DFT results

Q: What does r²SCAN give for orthorhombic silicon disulfide (Ibam)?
A: The reaction energy for loss of solid sulfur is 1.14 eV per S atom and the relative mass loss Δm/m0 for the first S removal step is 69.5 %.

Task: estimate the r²SCAN result for KNaS (Pnma).
Answer: reaction energy for loss of solid sulfur 3.88 eV per S atom and relative mass loss Δm/m0 for the first S removal step 34.1 %

Task: estimate the r²SCAN result for stannite-type CuZn2GaS4.
Answer: reaction energy for loss of solid sulfur 1.24 eV per S atom and relative mass loss Δm/m0 for the first S removal step 10.9 %

Task: estimate the r²SCANh result for monoclinic yttrium disulfide (P21/c) (remark: the crystal is unstable).
Answer: reaction energy for loss of solid sulfur -0.13 eV per S atom